gas-phase ion-pair formation e⁻ + Sc(iPr)Cl2 → Sc(iPr)Cl⁺ + Cl⁻ + e⁻ by CCSD(T)//ωB97X-D3(BJ) (remark: not checked against measurements) → reaction threshold energy from thermochemistry at 0 K 7.74 eV